Simulation summary

monoclinic TlTcBr6 in C2/m
functional: r2SCAN+rVV10
formation enthalpy: -0.58 eV atom⁻¹

baddeleyite-type titanium dioxide in P21/c, (001) slab, top layer O, then O and Ti, from the bulk band edges
functional: r2SCAN
EA: 5.16 eV
observed: TiO2 (phase not stated): electron affinity = 4 eV

monoclinic InAl2P3 in Cc, Al interstitial, in the growth limit that most favours this defect
functional: r2SCAN with HSE06 band edges
remark: further charges may be stable
defect formation energy at mid-gap: 3.45 eV

(GaxRh1−x)2Se3 (x = 0.75) in Cc, random solid solution
functional: r2SCAN
remark: The cell didn't keep the structure that is given, since its atoms moved up to 1.0 Å from their sites, so its values are those of a distorted form
⟨Ga–Se⟩ bond length: 2.43 Å
⟨Rh–Se⟩ bond length: 2.42 Å

BaNi2P4 in I4/mmm, neutral Ba vacancy, Ba-rich
functional: r2SCAN
unrelaxed defect formation energy: 4.27 eV
change in net magnetic moment: 0.0 Bohr magnetons

orthorhombic NbRh2 in Cmmm, (010) slab, top layer half a layer of Rh, then Nb
functional: r2SCAN
surface energy per unit area: 2.84 J/m2

rhombohedral Ca4RuO6 in R-3c, neutral vacant O site, at the O-rich extreme
functional: r2SCAN
defect formation enthalpy ΔH_f: 4.86 eV

cubic barium titanate in Pm-3m, (100) slab, top layer TiO2, then BaO, from the bulk band edges
functional: r2SCAN
ionization potential (IP): 7.04 eV